First-principles data

[BEEF-vdW on rescaled rev-vdW-DF2 geometries] substitutional H on one Al site 2.3 Å below the Al-terminated θ-CuAl₂(001) surface, H sits at the side of the vacancy, whose formation is included (remark: the same calculation in rev-vdW-DF2 missed its lab check on pure metals): substitution energy (H taken from gaseous ½ H2, Al returned to solid Al) = 1.27 eV, segregation energy (from the like site 4.7 Å deep, negative if this site is favored) = -0.21 eV
[RPBE on rescaled rev-vdW-DF2 geometries] Ge in place of one Pt atom 4.0 Å below the Si-terminated PtSi(011) surface, axes b < a < c (remark: the same calculation in rev-vdW-DF2 missed its lab check on pure metals): substitution energy (Ge taken from solid Ge, Pt returned to solid Pt) = 3.11 eV
[BEEF-vdW on rescaled rev-vdW-DF2 geometries] Cu in place of one Al atom in the top plane of the Al/Ru-terminated RuAl(110) surface (remark: the same calculation in rev-vdW-DF2 missed its lab check on pure metals): substitution energy (Cu taken from solid Cu, Al returned to solid Al) = 1.92 eV, segregation energy (from the like site 4.2 Å deep, negative if this site is favored) = -0.31 eV
[r2SCAN+rVV10 on rescaled rev-vdW-DF2 geometries] Co in place of one Ru atom 4.2 Å below the Ru(0001) surface (remark: the same calculation in rev-vdW-DF2 missed its lab check on pure metals; a lower magnetic state may have been missed): substitution energy (Co taken from ferromagnetic solid Co, Ru returned to solid Ru) = 0.65 eV
[RPBE on rescaled rev-vdW-DF2 geometries] substitutional B on the Rh site 3.3 Å below the Si-terminated (011) surface of MnP-type RhSi, axis convention b < a < c, B relaxes away from the substitutional site (remark: the same calculation in rev-vdW-DF2 missed its lab check on pure metals): substitution energy (B taken from gaseous BH3 minus 3/2 H2, Rh returned to solid Rh) = 2.63 eV
[BEEF-vdW on rescaled rev-vdW-DF2 geometries] Ru substituting for one Ir atom 0.7 Å beneath the stepped Ir(211) surface (remark: the same calculation in rev-vdW-DF2 missed its lab check on pure metals): substitution energy (Ru taken from solid Ru, Ir returned to solid Ir) = 0.05 eV, segregation energy (from the like site 4.6 Å deep, negative if this site is favored) = 0.21 eV
[BEEF-vdW on rescaled rev-vdW-DF2 geometries] one I atom in Rh(100) (substitutional site, top surface layer), I displaced from the lattice site after relaxation (remark: the same calculation in rev-vdW-DF2 missed its lab check on pure metals; metastable, as the impurity lies lower away from the site): substitution energy (I taken from gaseous HI minus ½ H2, Rh returned to solid Rh) = -1.50 eV, segregation energy (from the like site 3.7 Å deep, negative if this site is favored) = -3.74 eV
[BEEF-vdW on rescaled rev-vdW-DF2 geometries] Sn substituting for one Nb atom at a depth of 4.1 Å in Si-terminated NbSi₂(101̄2) (remark: the same calculation in rev-vdW-DF2 missed its lab check on pure metals): substitution energy (Sn taken from solid α-Sn, Nb returned to solid Nb) = 4.72 eV